{"formula": "AcCFN2", "sg": "P21/m, monoclinic", "case": "Sb at the C position (Sb_C), 1 in 6", "xc": "HSE06 hybrid DFT", "energy of substitution [eV]": 5.2}
{"formula": "(100) NbSi6TaW surface", "sg": "Fmm2, orthorhombic", "case": "9.2 Å film", "xc": "r2SCAN+D3(BJ)-ATM+SOC", "vacuum work function [eV]": 4.1}
{"formula": "Mn4RuTa", "sg": "F-43m, cubic", "case": "Ag at the Ru position (Ag_Ru), 1 in 4", "xc": "r2SCAN meta-GGA", "remark": "doubtful: the average over energy may be far from the value at the Fermi level itself, and can even change the other way", "density of states N(E) averaged over approximately E_F ± 0.4 eV [states/eV per atom]": 1.183}
{"formula": "As2Ga3In3Sb4", "sg": "Pmm2, orthorhombic", "case": "Cd at the Ga position (Cd_Ga) (site 1 of 3), 1 in 6", "xc": "r2SCAN meta-GGA", "unit cell dimension a [Å]": 4.356, "cell length b [Å]": 4.394, "c-axis lattice parameter [Å]": 18.87, "average nearest-neighbor distance at the 4-coordinate dopant site [Å]": 2.769, "change in average atomic volume [%]": 1.047}
{"formula": "Nb3Pt5Ta", "sg": "Imm2, orthorhombic", "xc": "vdW-DF-cx", "remark": "doubtful: it includes the strain energy of another functional's geometry", "heat of formation [eV atom⁻¹]": -0.5}
{"formula": "Sr2Pd2In3", "sg": "C2/m", "case": "(001) surface, 13.9 Å film", "xc": "rMS-RPBEl", "remark": "doubtful: it includes the strain energy of another functional's geometry", "specific surface energy [J/m²]": 0.8}
{"formula": "GeHfNi2SiTi", "sg": "Cm, monoclinic", "xc": "SevenNet-l3i5 (machine-learned potential)", "atomic volume [Å3/atom]": 16}
{"formula": "ordered LaP0.8Sb0.2", "sg": "C2/m, monoclinic", "case": "neutral P-site vacancy (V_P) (site 1 of 2), 30-atom cell, from the pure elements", "xc": "PET-OMAD-S (machine-learned potential)", "formation enthalpy [eV]": 2.3}
{"formula": "(100) Pb3SeSn2Te4 surface", "sg": "I4/mmm, tetragonal", "case": "8.9 Å film", "xc": "r2SCAN meta-GGA", "E_vac − E_CBM [eV]": 3.9}
{"formula": "Ca5Li", "sg": "P-1", "xc": "r2SCAN+SOC", "computed band gap [eV]": 0.0}
{"formula": "(100) C4HfNb2V surface", "sg": "I4/mmm, tetragonal", "case": "6.6 Å film", "xc": "r2SCAN+SOC", "remark": "doubtful: it includes the strain energy of another functional's geometry", "specific surface energy [J/m²]": 1.5}
{"formula": "Mg3HfAu4", "sg": "P4/mmm", "case": "(110) surface, 6.9 Å film", "xc": "r2SCAN+SOC", "density of states N(E) averaged over approximately E_F ± 0.2 eV [states/eV per atom]": 0.482}
{"formula": "Au3Co2Hf3", "sg": "P-62m, hexagonal", "xc": "optB88-vdW", "density of states N(E) averaged over approximately E_F ± 0.4 eV [states/eV per atom]": 0.643}
{"formula": "Ca2InPd4Sb3", "sg": "P-4m2, tetragonal", "case": "neutral Sb-site vacancy (V_Sb) (4-fold site), 30-atom cell", "xc": "HSE06 hybrid DFT", "density of states N(E) averaged over approximately E_F ± 0.4 eV [states/eV per atom]": 0.418}
{"formula": "(100) BiFrPb surface", "sg": "Imm2, orthorhombic", "case": "10.3 Å film", "xc": "HSE06 hybrid DFT", "computed band gap [eV]": 0.9}
{"formula": "Sc2Sb", "case": "(101) film, about 7 Å thick", "xc": "DFT (PBEsol)", "unit cell dimension a [Å]": 4.164, "cell length b [Å]": 8.801, "average nearest-neighbor distance [Å]": 2.830, "geometric thickness (center to center of the outermost atoms) [Å]": 5.570}